{"formula": "ordered Ga0.75Al0.25N", "sg": "#186", "case": "temperature: 300", "xc": "Boltzmann equation in r2SCAN", "mean lattice thermal conductivity at 300 K by the Boltzmann equation in r2SCAN [W/(m K)]": 138.06, "lattice thermal conductivity in r2SCAN at 300 K in the worst direction [W/(m K)]": 136, "ratio of the best direction's lattice thermal conductivity to the worst's at 300 K by the Boltzmann equation in r2SCAN": 1.05, "mean width of the phonons, as a share of their frequency, at 300 K by the Boltzmann equation in r2SCAN [%]": 0.34, "share of the lattice thermal conductivity that is tunnelling between modes at 300 K by the Boltzmann equation in r2SCAN [%]": 0.23}
{"formula": "CdHgGeS4", "sg": "#82", "xc": "DFT-HSE06", "calculated least direct gap [eV]": 2.40}
{"formula": "Be2Hf2C3", "sg": "#166", "xc": "isotropic Eliashberg theory in r2SCAN", "superconducting temperature by isotropic Eliashberg theory in r2SCAN [K]": 0.0}
{"formula": "Mn6Cu2LiTe9", "sg": "#156", "xc": "DFT-r2SCAN", "remark": "the magnetic order is undecided", "largest atomic moment [μB]": 4.38, "magnetisation [T]": 0.24, "size of the spin polarisation at Fermi level [%]": 40, "lead of parallel spins over the best other order [meV per magnetic atom]": -6}
{"formula": "CuNb2HSe2S2", "sg": "Pmma", "xc": "r2SCAN with independent particles and HSE06's gap, where absorption reaches 1 per μm", "remark": "by direct transitions alone, 0.85 eV above the indirect gap", "photon energy at which absorption reaches 1 per μm [eV]": 1.61}
{"formula": "ordered Cs0.5K0.5Ti2V3O12", "sg": "#148", "xc": "r2SCAN+U", "net magnetic moment [μB per atom]": 0.00}
{"formula": "GaLu3N", "sg": "#221", "xc": "DFT-r2SCAN", "bulk modulus [GPa]": 107}
{"formula": "AlBO3", "sg": "#14", "case": "gap: HSE06, wavelength: 455, thickness: 500", "xc": "r2SCAN with independent particles and HSE06's gap, at 455 nm", "refractive index at 455 nm, if that lies below the direct gap": 1.71, "birefringence at 455 nm, if that lies below the direct gap": 0.024}
{"formula": "Al2SrGe2As2", "sg": "#166", "xc": "r2SCAN+rVV10", "shear modulus [GPa]": 47, "Young's modulus [GPa]": 113}
{"formula": "Sc3ZnN2", "sg": "#194", "xc": "DFT-r2SCAN", "net magnetic moment [μB per atom]": 0.03}
{"formula": "BaO6", "sg": "#15", "xc": "DFT-r2SCAN", "bulk modulus [GPa]": 25}
{"formula": "In2Cu2Pd5 (100)", "sg": "#65", "xc": "DFT-r2SCAN", "work function [eV]": 4.48}
{"formula": "NiLi4H4", "sg": "#86", "xc": "DFT-r2SCAN", "bulk modulus [GPa]": 34}
{"formula": "ordered BeTe0.8S0.2", "sg": "#82", "xc": "r2SCAN+rVV10", "net magnetic moment [μB per atom]": 0.00}
{"formula": "Cu2Co2Ti3Sb4", "sg": "#166", "xc": "DFT-HSE06", "calculated band gap [eV]": 0.00}
{"formula": "Sc3VO6", "sg": "R-3", "xc": "r2SCAN+U", "remark": "the magnetic order is undecided", "net magnetic moment [μB per atom]": 0.20}
{"formula": "Ti2Mo2C3", "sg": "C2/m", "xc": "DFT-r2SCAN", "density [g/cm³]": 6.78, "energy above competing phases [meV/atom]": 35, "cohesive energy [eV/atom]": 6.83, "states at Fermi level [per eV per atom]": 0.35}
{"formula": "Ge5Si", "sg": "#55", "case": "carriers: electrons, per-atom: 0.1", "xc": "DFT-r2SCAN", "superconducting temperature with 0.1 electrons per atom in r2SCAN [K]": 3.6, "superconducting temperature by anisotropic theory with 0.1 electrons per atom in r2SCAN [K]": 3.6, "electron-phonon coupling λ with 0.1 electrons per atom in r2SCAN": 0.69, "logarithmic mean energy of the phonons that couple with 0.1 electrons per atom in r2SCAN [meV]": 10.4}
{"formula": "SnMgCs2Te4", "sg": "#15", "case": "temperature: 300", "xc": "Boltzmann equation in r2SCAN+rVV10", "mean width of the phonons, as a share of their frequency, at 300 K by the Boltzmann equation in r2SCAN [%]": 8.81}
{"formula": "NaInTe2", "sg": "Ibam", "xc": "r2SCAN+rVV10", "density [g/cm³]": 5.27, "cohesive energy [eV/atom]": 2.93}
{"formula": "GaNb2N", "sg": "#194", "case": "spin-orbit: if heavy", "xc": "DFT-r2SCAN", "logarithmic mean energy of the phonons that couple [meV]": 23.0, "London penetration depth without defects in r2SCAN, with any correction for spin-orbit coupling [nm]": 76, "coherence length without defects in r2SCAN, with any correction for spin-orbit coupling [nm]": 895, "product of λ and the phonons' mean square energy in r2SCAN, with any correction for spin-orbit coupling [meV²]": 394}
{"formula": "CaNi2O4", "sg": "Pnma", "xc": "DFT-r2SCAN", "volume [Å³ per atom]": 9.7}
{"formula": "L12 Pt3Zr", "xc": "r2SCAN+rVV10", "formation energy [eV per atom]": -1.10, "experiment": "Pt3Zr (P63/mmc): formation enthalpy -552 kJ/mol (298 K)"}
{"formula": "ordered W0.875Mo0.125Te2", "sg": "#187", "xc": "DFT-HSE06", "volume [Å³ per atom]": 27.1}